| Compound | Space group | Method | net spin moment [Bohr magnetons per atom] |
|---|---|---|---|
| ZrNbAl6 | P4/mmm | r²SCAN+rVV10 | 0.00 |
| Ta15Zn8CuN32 | P1, no. 1 | DFT (r2SCAN) | 0.04 |
| V5C2 | C2/c | OFR2 | 0.00 |
| Bi3SnZnLa2 | P-4m2, no. 115 | r²SCAN+rVV10 | 0.00 |